rhombohedral LaCuAu4Ga2 (space group R-3m) by r2SCAN -> lanthanum 5d occupation number per atom 2.1, centroid of the occupied La 5d PDOS (EF = 0) -2.60 eV, lanthanum 4f occupation number per atom 0.2, centroid of the occupied La 4f PDOS (EF = 0) -2.16 eV, copper 3d occupation number per atom 9.8, centroid of the occupied Cu 3d PDOS (EF = 0) -2.56 eV
Rb3CaMn2Cl9 (space group P-3m1) by r²SCAN+U+rVV10 -> magnitude of the Mn quadrupole coupling constant 0.781 MHz, maximum manganese nuclear quadrupole resonance (NQR) frequency 0.234 MHz
CaPtSi2 (space group Cmcm) by r2SCAN -> interband ε2 averaged over 800–2500 nm 26
monoclinic Ba2MnO3 (space group C2/c) by r²SCAN+U -> elastic constant C11 87.5 GPa, elastic constant C12 50.0 GPa, elastic constant C13 51.0 GPa, elastic constant C22 152 GPa, elastic constant C23 62.3 GPa, elastic constant C33 144 GPa